| Formula | Case | Functional | Remark | Reaction energy for passivation exchanging atoms with gas-phase O2 and H2, Fermi level at mid-gap of Si0.75Ge0.25, exothermic negative [eV] | Passivation reaction energy (negative if exothermic) from H2O, releasing 1/2 H2, Fermi level at mid-gap of Si0.75Ge0.25 [eV] |
|---|---|---|---|---|---|
| regular Si-Si bond with added OH near the interface of SiO2 on Si0.75Ge0.25(001) strained to Si | 1.6 Å into the Si0.75Ge0.25 from interface 1 | HSE06 | one site in one model; a lower structure may be missing; not checked against measurements | -2.66 | -0.05 |